OH-terminated m-ZrO₂(001) (7.5 bridging OH nm⁻²), C atom (in C9H17N2Zr; bonded to 3 H and N; C-N 1.45 Å; one of 2 alike) of the adsorbed product of the step O-H* + ZrCp(NMe2)3 → O-Zr(C5H5)(NMe2)2* + HNMe2, coverage 0.93 per nm²
functional: PBEsol ΔSCF on r²SCAN+rVV10 geometries
remark: not checked against measurements; the product may have lower forms
shift in C 1s binding energy from that of C bonded to 3 H and N in tris(dimethylamido)cyclopentadienylzirconium vapour: -1.05 eV

the aqueous cleavage of the Zr-O bond of Zr(OSiH3)2(OH)-OSiH3 (a cluster model of a silicate of Zr) by acid hydrolysis with H3O⁺, 3 further explicit waters, etchant at 1 mol/L, hydrolysis
functional: ωB97M-V/SMD//B3LYP-D4
remark: this method missed its lab check; the change with temperature is unreliable; the metal has fewer neighbors than in many solids, so may react far more easily than its film; the metal may hold too few waters; ωB97M-V's barriers on metals are below measured ones; forms with a further bridge, which can be much lower, were left out
activation free energy at 80 °C (largest rise from the reactants or any earlier minimum): 46.0 kJ/mol
lg(k/s⁻¹) per bond from Eyring theory at 80 °C and c(etchant) = 1 mol/L: 6.1
activation free energy at 160 °C (largest rise from the reactants or any earlier minimum): 45.3 kJ/mol
lg(k/s⁻¹) per bond from Eyring theory at 160 °C and c(etchant) = 1 mol/L: 7.5

zinc-blende InP (space group F-43m), As on P's site next to a vacancy of P, in the lowest form on its migration path
functional: r2SCAN
remark: a rival form or path lies close; this method missed its lab check
relaxation volume in charge state -1 with the Fermi level at the valence band maximum: -20.4 Å^3
defect relaxation volume in charge state -1 at EF = E_CBM: -34.1 Å^3

Se at the site of a nitrogen dangling bond with two Al neighbours and one Ga neighbour, near a SiO₂–polar Al₀.₂₅Ga₀.₇₅N interface, 1.0 Å into the Al0.25Ga0.75N from interface 2, the N face, (000-1), of Al0.25Ga0.75N against SiO2
functional: HSE06
remark: one site in one model; its depth differs with its charge
net magnetic moment (spin only) in charge state +2: 0.00 μB
shortest bond length of the Se atom, to O, charge state +2: 1.855 angstrom
IAO-based partial atomic charge on Se at total charge +2: 0.46 e

amorphous In-Ga oxide (In:Ga = 3:1), In atom (bonded to 6 O; 2.73 Å from the defect) at an O vacancy holding two H (charge +2; as one H on metal and a hydroxyl; the missing O was bonded to 3 In and 1 Ga; nearest metals In at 2.1 Å, Ga at 2.2 Å, In at 2.2 Å, In at 2.5 Å and In at 3.4 Å)
functional: r2SCAN
remark: such values missed their lab check, which had only other elements; a learned potential made the glass; the sign means little, as η is near 1
C_Q(¹¹⁵In): 192 MHz
asymmetry parameter η of the electric field gradient tensor: 0.90

amorphous oxide with a metal composition of In:Ga:Zn = 1:2:1, In atom (bonded to 5 O at 2.07 to 2.29 Å), defect-free, quenched sample 8
functional: r2SCAN
remark: such values missed their lab check, which had only other elements; a learned potential made the glass
C_Q(¹¹⁵In): 372 MHz
asymmetry parameter η of the electric field gradient tensor: 0.57

MoC (space group P-6m2), Ir migration by the interstitial mechanism
functional: r2SCAN
QTAIM (Bader) net atomic charge of Ir at the saddle point: -0.44 e
Ir magnetic moment at the saddle point: 0 μB
relaxation volume at the saddle point: 22.5 Å^3
shortest Ir–C separation in the transition-state geometry: 2.01 angstrom
shortest Ir–Mo separation in the transition-state geometry: 2.33 angstrom

Ru (space group P63/mmc), Mg-O pair (Mg on Ru's site and interstitial O), 96-site supercell
functional: PBEsol on rescaled r²SCAN geometries
remark: not checked against measurements
E_bind for the most energetically favourable geometry found (positive if bound): 1.079 eV

monoclinic HfO₂, C substituting for O paired with Sr substituting for Hf (CO–SrHf), charge +2, on the O site with 3 Hf at 2.04 to 2.14 Å
functional: r2SCAN
remark: such values missed their lab check, which had only other elements
Hf 4f XPS binding energy shift from the pristine host (initial-state approximation, one atom 2.8 Å away from the defect center): 0.15 eV
Hf 4f XPS binding energy shift from the pristine host (initial-state approximation, one atom 3.2 Å away from the defect center): 0.00 eV
Hf 4f XPS binding energy shift from the pristine host (initial-state approximation, one atom 3.3 Å away from the defect center): 0.75 eV
Hf 4f XPS binding energy shift from the pristine host (initial-state approximation, one atom 3.9 Å away from the defect center): 0.57 eV

SiC (space group P6₃mc, hexagonal), Si-site C at the Si-core 30° partial (Shockley type, basal plane), 4H polytype, Burgers vector 1/3⟨1-100⟩, line along ⟨11-20⟩, glide plane (0001), core structure: glide set, with its core atoms paired along the line, one defect per 12.3 Å of line
functional: HSE06 on r²SCAN geometries
remark: the same calculation in r2SCAN missed its lab check in Si
segregation energy to the dislocation for charge state 0, sign chosen so that positive means attraction: 1.60 eV

the aqueous cleavage of the Zr-O bond of ZrF3-OSi(OH)3 (a cluster model of a silicate of Zr) by HF2⁻, 3 further explicit waters, etchant at 1 mol/L, a path on which the metal first binds the new group
functional: ωB97M-V/C-PCM//B3LYP-D4
remark: this method missed its lab check; the change with temperature is unreliable; the metal has fewer neighbors than in many solids, so may react far more easily than its film; the metal may hold too few waters; ωB97M-V's barriers on metals are below measured ones; forms with a further bridge, which can be much lower, were left out
lg(k/s⁻¹) per bond from Eyring theory at 80 °C and c(etchant) = 1 mol/L: 7.2

bare Ta(110), ordered monolayer of the alkyne C6H10 (R-C≡CH → RCC* + ½ H2, R = butyl), 3.72 molecules per nm², 2 per cell
functional: optB88-vdW on rev-vdW-DF2 geometries
remark: not checked against measurements; noisy by about 0.05 eV
work function of the bare surface: 4.99 eV

sinoite (Si₂N₂O), C substituting for N paired with P substituting for Si (CN–PSi), charge -1, spin 1/2, about C1 symmetry, nucleus: O with 1 Si at 1.63 Å and 1 P at 1.74 Å, 1.74 Å from the atom with the most spin
functional: PBEsol on HSE06 geometries
remark: this charge is never the stable one
Fermi contact hyperfine coupling a_iso of ¹⁷O: -109 MHz
A_dip(¹⁷O) (A∥ = A_iso + 2A_dip): -23.1 MHz
electric quadrupole interaction constant eQV_zz/h of O-17: -4.99 MHz
net spin within the atom's Voronoi cell: 0.158 electrons

α-Al₂O₃ (space group R3̄c, rhombohedral), Ca substituting for Al paired with Hf substituting for Al (CaAl–HfAl), charge +1, spin 1/2, about C1 symmetry, nucleus: Al with 6 O at 1.80 to 2.01 Å, 1.97 Å from the atom with the most spin
functional: HSE06
remark: the isotropic part lacks core polarization
smallest-magnitude principal value of the ²⁷Al hyperfine tensor: -14.6 MHz
principal ²⁷Al hyperfine coupling of second-largest magnitude: -15.8 MHz
largest-magnitude principal value of the ²⁷Al hyperfine tensor: -16.9 MHz

Ce-doped polar orthorhombic ZrO₂ (Pca2₁) with Ce on 6.25% of cation sites, (001) film at +3% biaxial strain, one quasi-random Zr30Ce2O64 cell, uniform polarization reversal with oxygen crossing the cation planes, through Pbcm
functional: r2SCAN
remark: the same calculation in r2SCAN+rVV10 missed its lab check; real films switch at far lower fields
intrinsic Ec from the steepest slope of the path (forward): 14.4 MV/cm
intrinsic coercive field from the maximum slope of the switching path, backward: 14.4 MV/cm

As vacancy near the pseudomorphic Al₀.₂₅Ga₀.₇₅As/GaAs(001) interface, 7.8 Å into the Al0.25Ga0.75As from interface 2, at a site bonded to 1 Al + 3 Ga
functional: HSE06
remark: one site in one model; not converged with the cell's size; this method missed its lab check; includes rebonding
total mass-weighted displacement, -1/-3: 13.0 amu^½ Å

thermal ALD of ZrAl3 on Al-terminated D023-ZrAl3(110) from Zr(CH3O)(MeCp)2(CH3), then Al(CH3)2Cl, then H2, doses: 10 Pa for 2 s then 100 Pa for 10 s then 100 Pa for 10 s, with 5 s purges
functional: a mean-field microkinetic model on RPBE//rev-vdW-DF2 (worse than guessing on published processes)
remark: this model missed its lab check; the model has no sink for the precursor's carbon, so any that stays limits growth; no growth of ZrAl3, with solid C favoured; that may be false, as this functional puts deposition too far uphill; the co-reactant alone keeps depositing its own metal
net Al GPC at 400 °C: 0.00 atoms/nm²
net Zr GPC at 400 °C: 0.00 atoms/nm²

breaking of the Si-O bond in a cluster model of SiO₂, Si(OH)₂F-OSiH₃, on reaction with HF in the aqueous phase, 4 further explicit waters, etchant at 1 mol/L, associative path
functional: DLPNO-CCSD(T)/CBS//B3LYP-D4 plus ωB97M-V/SMD solvation
remark: this method missed its lab check
G(reactant complex) − G(separated reactants) at 25 °C: 34.7 kJ/mol
Gibbs energy of activation Δ‡G for TS1 measured from the isolated reactants (formation of the Si-F bond, 25 °C): 48.7 kJ/mol
relative Gibbs energy of intermediate 1 (adduct, 25 °C, separated reactants = 0): 23.0 kJ/mol
ΔG(separated reactants → TS2) at 25 °C (H transfer): 46.7 kJ/mol
ΔG of the second intermediate vs. separated reactants (adduct, 25 °C): 40.3 kJ/mol
ΔGPC relative to isolated reactants (T = 25 °C): 15.7 kJ/mol

bare Pnma-NiSi(010) (shortest cell edge along b), C atom (bonded to H, O and 2 C) of intact adsorbed AlMe2(OiPr), coverage 0.44 per nm²
functional: r²SCAN on r²SCAN+rVV10 geometries
remark: the thin slab distorts; the surface is metastable, as it has a lower form; at best metastable, as a reacted form is lower
ground-state partial charge on C from Bader analysis: 0.43 e
final-state partial charge on C from Bader analysis, including the charge of the core hole: -0.61 e
increase in the adsorbate's Bader electron population with the core hole (an overestimate of the charge transfer): 0.39

AbA BcB-stacked Janus bilayer WSSe (S-W-Se/Se-W-S), at +2% biaxial strain, sites lettered from the bottom, anions in capitals
functional: rev-vdW-DF2 with spin-orbit coupling
remark: not checked against measurements
ΔEVB at K (two highest valence bands): 60 meV
avg. ESP at upper-layer atoms minus avg. ESP at lower-layer atoms: -45.3 mV

amorphous In₂O₃, O atom (bonded to 4 In; 3.15 Å from the defect) at interstitial H (charge -1; as H on metal; nearest metals In at 1.7 Å, In at 3.1 Å, In at 3.1 Å, In at 3.2 Å and In at 3.5 Å)
functional: LAK on r²SCAN geometries
remark: such values missed their lab check; a learned potential made the glass; usually not the lowest form at this charge; includes a lasting rearrangement of the glass
C_Q(¹⁷O): -1.43 MHz

single Ni adatom on bare CoSi2(111), ending in a Si-Co-Si trilayer
functional: rev-vdW-DF2
remark: the same calculation in r2SCAN+rVV10 missed its lab check on metal adatoms; the program warned about an electronic state
adatom adsorption energy E_ads (gas-phase atom as zero, negative if bound): -5.643 eV

cristobalite-like GeSe₂ (space group I4̄2d, tetragonal), I substituting for Se (ISe)
functional: HSE06
remark: this method missed its lab check
highest stable charge q: 1 e
lowest stable defect charge state: -1 e

Al(CH₃)₃Cl* → Al(CH₃)₃* + Cl* on Rh(100)
functional: harmonic transition-state theory on rev-vdW-DF2
remark: this method missed its lab check on barriers; further bonds break past the saddle
log10 of the rate constant of the forward reaction in s⁻¹ at 200 °C: 9.9
log10 of the rate constant of the forward reaction in s⁻¹ at 300 °C: 10.5
log10 of the rate constant of the forward reaction in s⁻¹ at 400 °C: 10.8
base-10 logarithm of the per-site reverse rate constant in s⁻¹ at 300 °C and unit coverages: -0.1